{"compound": "monoclinic V6C5 (1 1 0)", "space_group": "C2/m", "system": "film thickness 8.4 Å", "method": "PBEsol", "workfunction [eV]": 3.5}
{"compound": "TaIr2", "system": "slab cut parallel to the (010) plane, approx. thickness 12 Å, Au instead of the outermost Ir", "method": "vdW-DF2", "workfunction [eV]": 4.5}
{"compound": "Y2IrNiAl (1 0 0)", "space_group": "Imm2", "system": "film thickness 6.2 Å", "method": "HSE06", "workfunction [eV]": 3.3}
{"compound": "WRh3Al2", "system": "(101) film, about 11 Å thick ({301} on the underlying tetragonal axes)", "method": "r2SCAN", "workfunction [eV]": 4.0}
{"compound": "Y3AuZn2 (11-20)", "space_group": "P-3m1", "system": "film thickness 10.0 Å", "method": "mBEEF", "workfunction [eV]": 3.6}
{"compound": "Co2GaGe2 (0001)", "space_group": "P-3m1", "system": "film thickness 14.1 Å", "method": "WC", "workfunction [eV]": 4.7}
{"compound": "LiCrSe2", "system": "slab cut parallel to the (11-20) plane, thickness ≈ 7 Å, indexed as {110} in the underlying cubic cell", "method": "WC", "workfunction [eV]": 4.6}
{"compound": "Zr3Cu4Al2 (1 0 0)", "space_group": "C2/m", "system": "film thickness 8.7 Å", "method": "r2SCAN", "workfunction [eV]": 3.9}
{"compound": "Sc3Se2S2 (1 1 0)", "space_group": "C2/m", "system": "film thickness 3.5 Å", "method": "rev-vdW-DF2", "workfunction [eV]": 4.4}
{"compound": "SrIr2Ge2 (1 0 0)", "space_group": "I4/mmm", "system": "film thickness 8.4 Å", "method": "HSE06", "remark": "doubtful", "workfunction [eV]": 4.0}
{"compound": "Ag6Cu (11-20)", "space_group": "R-3", "system": "film thickness 11.2 Å", "method": "HSE06", "workfunction [eV]": 4.1}
{"compound": "Nb2O3 (niobium sesquioxide)", "space_group": "C2/c", "system": "(1 1 0) surface plane, film thickness 8.8 Å", "method": "r2SCAN", "workfunction [eV]": 4.1}
{"compound": "Nb (niobium metal)", "system": "slab cut parallel to the (001) plane, approx. thickness 14 Å, Ta instead of the outermost Nb", "method": "rMS-RPBEl", "workfunction [eV]": 4.7}
{"compound": "ZrNb2CN2 (10-10)", "space_group": "P-3m1", "system": "film thickness 10.9 Å", "method": "r2SCAN", "workfunction [eV]": 4.1}
{"compound": "GaAl2PAs2 (0 0 1)", "space_group": "Immm", "system": "film thickness 11.3 Å", "method": "v2-sregTM", "workfunction [eV]": 4.6}
{"compound": "MoAl (0 0 1)", "space_group": "Fd-3m", "system": "film thickness 7.7 Å", "method": "r2SCAN", "workfunction [eV]": 4.1}